Simulation summary

crystal	symmetry	system	theory	result
Na2CrF4	P21/c	element: Cr	PBEsol+U+V (U and V by linear response)	largest moment of an atom by PBEsol+U+V 3.09 μB
strontium calcium tin sulfide SrCa2SnS4	P2/m	-	r²SCAN+rVV10	volume 24.5 Å³/atom
Y3Ni2PtAl3 intermetallic	P-62m	-	r2SCAN	bulk modulus 103 GPa
MnCN2	R-3m	-	r²SCAN+rVV10	density 3.51 g/cm³; energy above competing phases 8 meV/atom; cohesive energy 5.53 eV/atom
ScCo2Al intermetallic	Fm-3m	-	PBE	net moment 0.00 μB/atom
cubic SrZrO3	Pm-3m	-	DD-r²SCANH with spin-orbit coupling	excess of the least direct gap over the band gap by DD-r2SCANH 0.36 eV
Ba2BC2N2(CN)	R3m	-	r2SCAN	energy of formation -0.53 eV/atom
tantalum manganese silicide TaMnSi	Pnma	-	r2SCAN	largest atomic moment 2.24 μB; magnetisation 0.58 T; size of the spin polarisation at Fermi level 31 %; lead of parallel spins over the best other order 41 meV per magnetic atom
lithium osmium oxide LiOsO4	P-1	-	r2SCAN	density 6.72 g/cm³; energy above competing phases 63 meV/atom; cohesive energy 4.83 eV/atom
Li2Mn3B2O7	Cc	-	r2SCAN	density 3.92 g/cm³; cohesive energy 5.46 eV/atom
zirconium tantalum osmium silicide ZrTa2Os3Si3	Ima2	-	PBE	volume 15.3 Å³/atom
MnFeSbO6	P312	-	r²SCAN+U	volume 10.4 Å³/atom